PBE run on ZrPt₂NiSi₄ [Pm], uniaxial strain ∥ [001]: +2.4% finished: volume = 15.8 A^3/atom
PBE run on PtPdSi4 [R-3m] finished: volume = 15.6 A^3/atom